cubic LaAlO3 [Pm-3m]
functional: WC
calculated band gap: 3.46 eV
lab value: LaAlO3 (amorphous): band gap 5.6 eV

ZnSnTeSe [P3m1, trigonal]
functional: DFT-HSE06
calculated band gap: 0.90 eV

Al3Fe4Si [P4/mmm, tetragonal]
functional: DFT-PBEsol
calculated band gap: 0.00 eV

Al4NiPtAgCo [Pmmm, orthorhombic], 1:1 superlattice
functional: DFT-PBEsol
calculated band gap: 0.00 eV

Bi4Pb2ZnMg [P4/mmm, tetragonal], 1:1 superlattice
functional: DFT-PBEsol
calculated band gap: 0.00 eV

PtCeSi [I41md, tetragonal]
functional: DFT-PBEsol
calculated band gap: 0.00 eV
lab value: band gap 0 eV (a metal, no gap)

ZnRu2V [Fm-3m, cubic]
functional: DFT-r2SCAN
calculated band gap: 0.00 eV

Cd2SeS [P3m1, trigonal], 2:2 superlattice
functional: DFT-HSE06
calculated band gap: 1.70 eV